Calculated properties

crystal; space group; method; remark; result
hafnium orthosilicate; P-42_1m; PBEsol; -; lowest Γ-point phonon frequency excluding acoustic modes (imaginary reported as negative) 78.34 1/cm
HfZr2Zn3; P4/mmm; r2SCAN; doubtful; electron-phonon resistivity at 300 K 28.9 uOhm cm